Computed values

According to RPA@r2SCAN, HfNH in F-43m has a formation energy of -1.21 eV/atom. At the DFT-HSE06 level, NaSr2AcSe4 in P2/m shows a formation energy of -2.08 eV/atom. At the PET-MAD-S 1.6 (machine-learned potential) level, Cs3K3TeS2Se3 in R3 shows a formation energy of -1.12 eV/atom. According to SevenNet-0 (machine-learned potential), Hf2SnAs3 in P-4m2 has a formation energy of -0.60 eV/atom. At the MACE-MPA-0+D3(BJ) (machine-learned potential) level, In4SOTe4 in Imm2 shows a formation energy of -0.34 eV/atom. At the mBEEF level, Ti3Ge in Pm-3m shows a formation energy of -0.40 eV/atom. According to OFR2, RuIr in P-6m2 has a formation energy of -0.03 eV/atom. At the vdW-DF3-opt1 level, ZrSnPt3Se10 in P3m1 shows a formation energy of -0.57 eV/atom. According to TPSS, LiYSe2 in R3m (remark: doubtful: it includes the strain energy of another functional's geometry) has a formation energy of -1.76 eV/atom. According to DFT (LDA), La2BiSb in P4/mmm has a formation energy of -1.21 eV/atom. At the DFT-PBEsol level, Au3TaSe4 in P-43m shows a formation energy of -0.29 eV/atom. According to DFT-PBEsol, SnSiGe3O9 in C2 has a formation energy of -1.83 eV/atom. At the DFT (LDA) level, Ag2LiRhH6 in Fm-3m shows a formation energy of -0.10 eV/atom. At the DFT-PBEsol level, Pb3GeSe4 in P4/mmm shows a formation energy of -0.42 eV/atom. At the r2SCAN+D3(BJ) level, MoPtS2Se2 in P-6m2 shows a formation energy of -0.30 eV/atom. According to PET-OMAD-S+D3(BJ) (machine-learned potential), AuCuGa2Te4 in I-42m has a formation energy of -0.09 eV/atom.